First-principles data

Calculations on the etch step CCl4(g) → CCl3 (on 2 Ga) + Cl (on 1 Ga), where the CCl3 is held only through its Cl, with no bond from its C to the surface (CCl4 breaking its C-Cl bond) on clean GaN(101̄0) (cell area 0.99 nm²) with r2SCAN+rVV10 (remark: a structure isn't fully relaxed; so low a frequency is only rough) yield a lower bound on the imaginary frequency of the transition state of 74 cm^-1. With r2SCAN+rVV10, we obtain for the reaction GeCl3* + H* → GeCl2* + HCl(g) (elimination from an adsorbed fragment; the group's Cl leaves with the other site's H) at the two atoms of one dimer (Si-GeCl3 and Si-H) on otherwise H-passivated Si(001)-(2 × 1) surface (cell area 2.36 nm²) (remark: the saddle may be that of another motion; so low a frequency is only rough) a lower bound on the imaginary frequency of the transition state of 46 cm^-1.